orthorhombic V₅Re₆Si (Cmmm, no. 65), at the lattice parameters of V₅Mn₆Si by BEEF-vdW -> DOS near EF (about ±0.4 eV) 0.484 states/eV per atom
orthorhombic Ba₂ZnO₃ (Immm, no. 71) by PBEsol+D3(BJ) -> orientationally averaged effective hole mass (harmonic average) 1.445 m₀
NaZn2AlSe4 (I-42m) by PET-OMat-S (machine-learned potential) -> elastic stiffness constant C44 22.80 GPa, polycrystalline Poisson's ratio ν (Hill average) 0.345, longitudinal wave velocity of the polycrystalline aggregate 4.052 km/s, isotropic aggregate VS 1.970 km/s, elastic-constant Debye temperature TD 224.1 K
tetragonal Sr₂OPo (P4/nmm, no. 129) by DFT (r2SCAN) -> bulk elastic modulus 44 GPa
trigonal SnZr₃S₄Se₄ (P3m1, no. 156) by GFN1-xTB (tight binding) (remark: doubtful: it relaxed to a cell whose proportions differ from the given one's by over 8%) -> bulk elastic modulus 45 GPa
tetragonal RhNi₂Cu₂Al₅ (P4mm, no. 99) by PET-OMat-S (machine-learned potential) -> volume 13 Å³/atom
rhombohedral Cs₃TaSeTe₃ (R3m, no. 160) by revM11 -> calculated smallest valence-to-conduction band gap at the same k-point 6.571 eV
trigonal SrSnTeO₆ (P312, no. 149) by DFT-PBEsol -> conduction-band effective mass 0.42 m₀
hexagonal SrAu₂ (P6/mmm, no. 191) by HSE12s -> DOS near EF (about ±0.2 eV) 0.279 states/eV per atom, ⟨vF⟩ 9.216 10⁵ m/s
Cs2BaPb2Te4 (C2/m) by hybrid DFT (HSE06) -> calculated smallest valence-to-conduction band gap at the same k-point 1.398 eV
trigonal Ca₃Al₃Sn₂VO₁₄ (P321, no. 150) by DFT (r2SCAN) -> median optical transition energy E_med 7.610 eV
monoclinic SrCr₂O₅ (P2₁/m, no. 11) by DFT (r2SCAN) -> Voigt–Reuss–Hill shear modulus 48.30 GPa, E_VRH 119.3 GPa, highest zone-center phonon frequency of the computed cell 891.9 cm-1, maximum spin magnetic moment on a single atom 1.606 Bohr magnetons, polycrystalline Poisson's ratio ν (Hill average) 0.235, longitudinal wave velocity of the polycrystalline aggregate 5.632 km/s
Sc3Ti5N8 (R-3m), +2% uniaxial strain along [1-100] by DFT (r2SCAN) -> volume 10 Å³/atom
trigonal ScInS₂ (P-3m1, no. 164) by DFT (r2SCAN) -> volume 23 Å³/atom
hexagonal InB₂N₃ (P6₃/m, no. 176), at 2 gigapascals by DFT (r2SCAN) -> conduction-band effective mass 0.29 m₀
hexagonal CeNiCd (P-62m, no. 189) by MACE-MPA-0 (machine-learned potential) -> elastic stiffness constant C44 39.38 GPa, polycrystalline Poisson's ratio ν (Hill average) 0.343, longitudinal wave velocity of the polycrystalline aggregate 3.560 km/s, isotropic aggregate VS 1.741 km/s, elastic-constant Debye temperature TD 210.9 K